| crystal | case | functional | remark | average ICOHP of the Br-Zr bonds for added Br coordinated to 2 Zr [eV] | mean BO(Br–Zr) by ICOBI, added Br bonded to 2 Zr |
|---|---|---|---|---|---|
| a rearranged form of bare monoclinic ZrO2(001), after adsorbing 0.9 HBr per nm² | 1.07 nm² cell | r2SCAN+rVV10 | from a provisional projection | -2.69 | 0.45 |